Computed values

| compound | space group | functional | result |
|---|---|---|---|
| monoclinic K₃AsO₃Se | P2₁/m, no. 11 | r²SCAN | electron m* at 11° relative to [101̄] 0.38 m₀; electron effective mass along b 0.52 m₀; electron m* at 4° relative to [101] 0.60 m₀ |
| trigonal Cs₃K(NO₃)₂ | P3̄m1, no. 164 | r²SCAN | me* (∥ ab) 30 m₀; electron m* (∥ c) 31 m₀ |
| tetragonal GdBiO₂I₂ | P4mm, no. 99 | r2SCAN+rVV10 | me* (∥ ab) 0.22 m₀; electron m* (∥ c) 0.59 m₀ |
| Al(H2PO2)3 | C2/c | r²SCAN | me* at 4° from a 0.89 m₀; electron effective mass along b 0.99 m₀; me* at 4° from the ab-plane normal 1.1 m₀ |
| C11H12O6 | P-1 | r2SCAN+rVV10 | electron m* at 5° relative to [011] 1.8 m₀; electron m* at 22° relative to [110] 12 m₀; electron m* at 14° relative to [11̄1] 17 m₀ |
| rhombohedral LiIrF₆ | R3̄, no. 148 | r²SCAN | me* (∥ ab) 38 m₀; electron m* (∥ c) 27 m₀ |
| orthorhombic AuAlTe₂ | Ibam, no. 72 | r2SCAN+rVV10 | electron m* (∥ c) 0.20 m₀; conduction-band effective mass along a 0.24 m₀; electron effective mass along b 0.36 m₀ |
| C22H24O16Sm2 | P-1 | r2SCAN+rVV10 | me* at 2° from a 4.2 m₀; electron m* at 4° relative to [111] 36 m₀ |
| monoclinic Ba₃Co₂RuO₉ | Cm, no. 8 | r2SCAN+U | conduction-band effective mass along a 16 m₀; electron effective mass along b 43 m₀ |
| triclinic CrTi₃Sb₂(PO₄)₆ | P1, no. 1 | r2SCAN+U | conduction-band effective mass 16° off the ac-plane normal 11 m₀; me* at 9° from a 27 m₀ |
| BaZn(CN2)2 | Pbca | r²SCAN | electron effective mass along b 0.96 m₀; conduction-band effective mass along a 1.2 m₀; electron m* (∥ c) 1.2 m₀ |
| orthorhombic Y₃RuO₇ | Amm2, no. 38 | r²SCAN | conduction-band effective mass along a 0.48 m₀; electron effective mass along b 1.6 m₀; electron m* (∥ c) 2.6 m₀ |
| CsAtCl6 | R-3m | r2SCAN+rVV10 | me* (∥ ab) 1.5 m₀; electron m* (∥ c) 0.68 m₀ |
| orthorhombic K₂CaZnP₂ | Ibam, no. 72 | r2SCAN+rVV10 | electron m* (∥ c) 0.31 m₀; conduction-band effective mass along a 0.36 m₀; electron effective mass along b 0.48 m₀ |
| rhombohedral FrK₂Ag₃As₂ | R3̄m, no. 166 | r2SCAN+rVV10 | me* (∥ ab) 0.22 m₀; electron m* (∥ c) 0.43 m₀ |
| rhombohedral Cs₅CuBi₂ | R3̄m, no. 166 | r2SCAN+rVV10 | me* (∥ ab) 0.21 m₀; electron m* (∥ c) 0.19 m₀ |